We ran HISS on a Ge dangling bond (backed by two Ge and one O) near the interface of HfO2 on Ge(001) (0.3 Å into the Ge from interface 2, the lower (001) face of Ge against HfO2) (remark: one site in one model; the same calculation in HSE06 failed its lab check on Si and SiC) and found that its 0/-1 CTL with respect to the VBM of Ge is 0.28 eV.